DFT results

a-HfO₂ slab with 6.7 surface OH per nm², reaction O-H* + Hf(MeCp)2Me(OMe) → O-Hf(MeCp)2(OMe)* + CH4 (Hf(MeCp)2Me(OMe) = methoxo(methyl)bis(methylcyclopentadienyl)hafnium) at a full inhibitor layer of ethanol (bound by EtOH + OH* → C2H5O* + H2O; 5.9 per nm²), 1.19 nm² cell; r2SCAN+rVV10 (remark: not checked against measurements; a higher saddle may lie on the way; a surface atom is drawn up, over an unknown barrier; an unconfirmed saddle; one patch of a glass that a learned potential made); transition-state energy relative to the separated reactants: 2.56 eV; Ea from the adsorbed state: 3.40 eV; shift of the transition-state energy by the inhibitor, inhibited less uninhibited surface, each at its best site: 3.18 eV
pristine W(110), reaction [C4H9S]* + Ta(NtBu)(NMe2)3 → NMe2* + [C4H9S]Ta(NtBu)(NMe2)2 (Ta(NtBu)(NMe2)3 = (tert-butylimido)tris(dimethylamido)tantalum) at a full inhibitor layer of butanethiol (bound by BuSH → C4H9S* + ½ H2; 6.1 per nm²), less one molecule per cell,, 1.48 nm² cell; rev-vdW-DF2//r2SCAN+rVV10 (remark: not checked against measurements; from a constrained structure, not a true saddle; the reference layer relaxed to a lower form); transition-state energy relative to the separated reactants: 5.65 eV; Ea from the adsorbed state: 6.27 eV
methylated amorphous SiO₂ with 2.8 Si-CH₃/nm² and 1.4 OH/nm² (model of SiOCH), reaction O-[C3H9Si]* + Si(NCO)4 → O-Si(NCO)3* + [C3H9Si]NCO at a full inhibitor layer of (dimethylamino)trimethylsilane (bound by SiMe3(NMe2) + H* → SiC3H9* + C2H7N; 0.7 per nm²), 1.45 nm² cell; HSE06-D3(BJ)//r2SCAN+rVV10 (remark: not checked against measurements; one patch of a glass that a learned potential made; the slab may have a lower form); transition-state energy relative to the separated reactants: 1.74 eV; Ea from the adsorbed state: 2.59 eV; ΔE_rxn (separated reactants → adsorbed products): -0.85 eV; ΔEr for non-interacting reactants going to non-interacting products: -0.43 eV
amorphous Si3N4 with 4.3 NH2 and 4.3 NH per nm², carrying the product of Ru(PhEt)(Et-chd) → Ru(PhEt)* + Et-chd, reaction Ru(PhEt)* + H2 → Ru(PhEt)(H2) (which leaves the surface, with the co-reactant's H-H bond parted), 1.16 nm² cell; r2SCAN+rVV10 (remark: not checked against measurements; a higher saddle may lie on the way; a lower path may exist; a spin crossing wasn't calculated; its edge-sharing tetrahedra may be unusually reactive; its electronic state is in doubt; one patch of a glass that a learned potential made; the precursor's own reaction is doubtful; the reference surface relaxed to a lower form; the slab has a lower form; the surface rearranged as it relaxed); transition-state energy relative to the separated reactants: 0.37 eV
pristine Pt(111), reaction Ru(tmm)(CO)3 → Ru(tmm)(CO)2* + CO* (Ru(tmm)(CO)3 = tricarbonyl(trimethylenemethane)ruthenium) at a full inhibitor layer of 3-hexyne (bound by hexyne → C6H9* + ½ H2; 3.0 per nm²), less one molecule per cell,, 1.67 nm² cell; optB88-vdW//r2SCAN+rVV10 (remark: not checked against measurements; the top may be a constrained point on the way into the layer); transition-state energy relative to the separated reactants: -0.29 eV; shift of the transition-state energy by the inhibitor, inhibited less uninhibited surface, each at its best site: 2.74 eV
a-Al₂O₃ slab with 7.2 surface OH per nm², reaction O-H* + GaCl3 → O-GaCl2* + HCl at a full inhibitor layer of aniline (bound by aniline + OH* → C6H6N* + H2O; 4.5 per nm²), less one molecule per cell,, 1.11 nm² cell; HSE06-D3(BJ)//r2SCAN+rVV10 (remark: not checked against measurements; one patch of a glass that a learned potential made; the slab has a lower form); transition-state energy relative to the separated reactants: -0.43 eV; Ea from the adsorbed state: 0.82 eV; shift of the transition-state energy by the inhibitor, inhibited less uninhibited surface, each at its best site: 0.56 eV; ΔE_rxn (separated reactants → adsorbed products): -0.81 eV; ΔEr for non-interacting reactants going to non-interacting products: -0.39 eV
pristine Ru(0001), reaction [C8H17S]* + Ru(tmm)(CO)3 → [C8H17S]Ru(tmm)(CO)2* + CO (Ru(tmm)(CO)3 = tricarbonyl(trimethylenemethane)ruthenium) at a full inhibitor layer of 1-octanethiol (bound by OctSH → C8H17S* + ½ H2; 5.7 per nm²), less one molecule per cell,, 1.57 nm² cell; r2SCAN+rVV10 (remark: not checked against measurements; from a constrained structure, not a true saddle; the reference layer relaxed to a lower form; the top may be a constrained point on the way into the layer); transition-state energy relative to the separated reactants: 0.87 eV
model native oxide of W: a-WO₃, 4.1 OH nm⁻², reaction O-H* + MoCl5 → O-MoCl4* + HCl at a full inhibitor layer of acetic acid (bound by AcOH + OH* → C2H3O2* + H2O; 3.4 per nm²), less one molecule per cell,, 1.46 nm² cell; rev-vdW-DF2//r2SCAN+rVV10 (remark: not checked against measurements; an unconfirmed saddle; may be too low, as electrons probably enter the slab's coarsely sampled conduction band; one patch of a glass that a learned potential made); transition-state energy relative to the separated reactants: 0.44 eV; Ea from the adsorbed state: 1.39 eV; shift of the transition-state energy by the inhibitor, inhibited less uninhibited surface, each at its best site: 0.55 eV
pristine Ir(111), reaction Hf(NMe2)4 → C8H23HfN4* + H* (by C-H scission; Hf(NMe2)4 = tetrakis(dimethylamido)hafnium) at a full inhibitor layer of (dimethylamino)trimethylsilane (bound by SiMe3(NMe2) → SiC5H14N* + ½ H2; 1.9 per nm²), 1.59 nm² cell; r2SCAN+rVV10 (remark: not checked against measurements); transition-state energy relative to the separated reactants: 0.24 eV; Ea from the adsorbed state: 1.13 eV; shift of the transition-state energy by the inhibitor, inhibited less uninhibited surface, each at its best site: 3.72 eV; ΔE_rxn (separated reactants → adsorbed products): -0.30 eV
TiN(100) (clean surface), reaction RuCpEt(CO)2 → Ru(C5H5)Et(CO)* + CO* (RuCpEt(CO)2 = dicarbonyl(cyclopentadienyl)(ethyl)ruthenium) at a full inhibitor layer of aniline (bound by aniline → C6H6N* + ½ H2; 4.5 per nm²), 1.78 nm² cell; rev-vdW-DF2//r2SCAN+rVV10 (remark: not checked against measurements; from a constrained structure, not a true saddle); transition-state energy relative to the separated reactants: 3.59 eV; Ea from the adsorbed state: 4.00 eV; shift of the transition-state energy by the inhibitor, inhibited less uninhibited surface, each at its best site: 3.78 eV
pristine Cu(111), reaction [C4H7O2]* + Ru(EtCp)2 → EtCp* + [C4H7O2]Ru(EtCp)* (Ru(EtCp)2 = bis(ethylcyclopentadienyl)ruthenium) at a full inhibitor layer of butanoic acid (bound by nPrCOOH → C4H7O2* + ½ H2; 6.1 per nm²), less one molecule per cell,, 1.48 nm² cell; optB88-vdW//r2SCAN+rVV10 (remark: not checked against measurements; a surface atom is drawn up, over an unknown barrier; from a constrained structure, not a true saddle); transition-state energy relative to the separated reactants: 4.84 eV; Ea from the adsorbed state: 5.59 eV
disordered RuO₂ on Ru(0001) with an OH density of 3.8 nm⁻² (ruthenium native-oxide model), reaction [C4H9S]* + MoCl5 → Cl* + [C4H9S]MoCl4 at a full inhibitor layer of butanethiol (bound by BuSH + OH* → C4H9S* + H2O; 3.8 per nm²), less one molecule per cell,, 1.57 nm² cell; rev-vdW-DF2//r2SCAN+rVV10 (remark: not checked against measurements; from a constrained structure, not a true saddle; its electronic state is in doubt; one patch of a glass that a learned potential made; the reference layer relaxed to a lower form); transition-state energy relative to the separated reactants: -0.75 eV
bare Rh(111), reaction Ru(EtCp)2 → C14H17Ru* + H* (by C-H scission; Ru(EtCp)2 = bis(ethylcyclopentadienyl)ruthenium) at a full inhibitor layer of butanethiol (bound by BuSH → C4H9S* + ½ H2; 7.0 per nm²), less one molecule per cell,, 0.99 nm² cell; rev-vdW-DF2//r2SCAN+rVV10 (remark: not checked against measurements; a higher saddle may lie on the way; its electronic state is in doubt; r2SCAN+rVV10's magnetism here may be an artefact; the reference layer relaxed to a lower form); transition-state energy relative to the separated reactants: 3.35 eV; Ea from the adsorbed state: 3.98 eV; shift of the transition-state energy by the inhibitor, inhibited less uninhibited surface, each at its best site: 4.78 eV
amorphous MoO3 with 4.1 OH per nm² (a model of molybdenum's native oxide), reaction O-[C4H12NSi]* + HfCl4 → O-HfCl3* + [C4H12NSi]Cl at a full inhibitor layer of bis(dimethylamino)dimethylsilane (bound by SiMe2(NMe2)2 + H* → SiC4H12N* + C2H7N; 2.0 per nm²), less one molecule per cell,, 1.46 nm² cell; optB88-vdW//r2SCAN+rVV10 (remark: not checked against measurements; a surface atom is drawn up, over an unknown barrier; from a constrained structure, not a true saddle; one patch of a glass that a learned potential made; the reference layer relaxed to a lower form); transition-state energy relative to the separated reactants: 0.45 eV; Ea from the adsorbed state: 1.72 eV
Si₀.₅Ge₀.₅(100) terminated with OH on the Si atom and H on the Ge atom of every dimer, on alternate sides of the row, reaction Ge-H* + MoOCl4 → Ge-MoOCl3* + HCl, 1.22 nm² cell; HSE06-D3(BJ)//r2SCAN+rVV10 (remark: r2SCAN+rVV10 missed its lab check on barriers; one random arrangement of the alloy); transition-state energy relative to the separated reactants: -0.96 eV
pristine Co(0001), reaction [C2H3O2]* + CoCp2 → C5H5* + [C2H3O2]Co(C5H5)* (CoCp2 = bis(cyclopentadienyl)cobalt) at a full inhibitor layer of acetic acid (bound by AcOH → C2H3O2* + ½ H2; 6.8 per nm²), 1.47 nm² cell; rev-vdW-DF2//r2SCAN+rVV10 (remark: not checked against measurements; a structure isn't fully relaxed; from a constrained structure, not a true saddle); transition-state energy relative to the separated reactants: 3.77 eV
H-terminated Si(110) (one H per top-layer Si atom), reaction Si-H* + MoCl5 → Si-Cl* + MoHCl4, 1.25 nm² cell; HSE06-D3(BJ)//r2SCAN+rVV10 (remark: r2SCAN+rVV10 missed its lab check on barriers); transition-state energy relative to the separated reactants: 0.22 eV